Simulation summary

potassium nickel sulfide KNi$_{2}$S$_{2}$ (I4/mmm), (1 0 1) surface, t$_{film}$ = 11.0 Å / DFT-r2SCAN (remark: doubtful) / work function 4.2 eV
intermetallic NiCuAl$_{2}$(1 1 0) surface (P4/mmm), t$_{film}$ = 6.2 Å / DFT-PBE / work function 4.6 eV
strontium silver cobalt arsenide SrAgCoAs$_{2}$ (P4/nmm), (1 0 0) surface, t$_{film}$ = 8.7 Å / vdW-DF-C09 / work function 3.6 eV
WGeSi(0 0 1) surface (Cmcm), t$_{film}$ = 4.6 Å / DFT-PBE / work function 4.8 eV
titanium chromium carbide TiCrC$_{2}$ (R-3m), (11-20) surface, t$_{film}$ = 7.3 Å / DFT-r2SCAN (remark: doubtful) / work function 4.4 eV
MoHfCN(11-20) surface (P3m1), t$_{film}$ = 4.5 Å / DFT (LDA) / work function 3.7 eV
copper tin oxide CuSnO$_{2}$ (P4mm), 2D sheet, 3-layer slab / rev-vdW-DF2 (remark: doubtful) / work function 5.4 eV
RuNiAl6 (P-6m2), (11-20) surface, 8.4 Å film / DFT-r2SCAN / work function 4.5 eV
lutetium mononitride(0 0 1) surface (Fm-3m), t$_{film}$ = 11.9 Å / DFT-PBE / work function 3.1 eV
intermetallic Fe$_{2}$PtNi(1 1 0) surface (Pmmm), t$_{film}$ = 4.2 Å / DFT-PBEsol / work function 5.1 eV
intermetallic Ti$_{5}$Nb(0 1 0) surface (Cm), t$_{film}$ = 5.7 Å / DFT-PBE / work function 3.4 eV
monoclinic NbTe2 (C2/m), (010) surface, 3.6 Å film / rev-vdW-DF2 / work function 5.0 eV
zirconium aluminum carbide ZrAlC$_{2}$ (P4/mmm), (1 1 0) surface, t$_{film}$ = 9.1 Å / DFT-PBEsol / work function 4.2 eV
MoSiC2 (R3m), (11-20) surface, 4.7 Å film / DFT-PBEsol / work function 4.5 eV
intermetallic CoCu(11-20) surface (P-6m2), t$_{film}$ = 7.4 Å / DFT-PBE / work function 3.9 eV
beta-tungsten diphosphide(0 1 0) surface, t$_{film}$ = 22.3 Å / DFT (LDA) / work function 5.1 eV
Nb2CN (P3m1), (11-20) surface, 4.9 Å film / DFT-PBEsol / work function 4.0 eV
Nb3MoS8 (Cm), sheet, 2 layers / PBE+D3(BJ) / work function 6.0 eV
titania, (100)-oriented film, around 9 angstroms thick, outermost oxygen swapped out for selenium / RPBE (remark: doubtful) / work function 5.3 eV
tetrapalladium sulfide(0 0 1) surface (P-42$_{1}$c), t$_{film}$ = 8.3 Å / DFT-r2SCAN / work function 4.7 eV
Co$_{2}$W$_{2}$BAs(1 0 0) surface (Pmn2$_{1}$), t$_{film}$ = 6.8 Å / DFT-PBEsol / work function 4.8 eV
titanium arsenide(11-20) surface (P6$_{3}$/mmc), t$_{film}$ = 7.3 Å / DFT-PBE / work function 4.4 eV
cupric bromide, neutral copper monovacancy ($\mathrm{V_{Cu}}$) in a sheet, cell size N$_{atoms}$ = 36 / DFT-PBE (remark: doubtful: the cells may be in different spin or electronic states, so their differences needn't come from the stated change) / work function 6.1 eV
titanium platinum silicide TiPtSi$_{2}$ (Pmn2$_{1}$), (1 0 0) surface, t$_{film}$ = 8.1 Å / revPBE / work function 4.3 eV